Calculated properties

* HfTaNb (11-20) [P3m1], 11.7 Å slab: HSE density of states N(E) averaged over approximately E_F ± 0.2 eV 0.991 states/eV per atom
* Nb3Al2 (100) [P4/mbm], 7.0 Å slab: r²SCAN density of states N(E) averaged over approximately E_F ± 0.2 eV 0.850 states/eV per atom
* ZrCoPt2 [I4/mmm]: HSE density of states N(E) averaged over approximately E_F ± 0.2 eV 0.340 states/eV per atom, DOS spin polarization near E_F -8.51 %, maximum local spin moment 2.303 μ_B
* Ti3MoRh2 (110) [P4/mmm], 6.6 Å slab: vdW-DF3-opt1 density of states N(E) averaged over approximately E_F ± 0.2 eV 1.026 states/eV per atom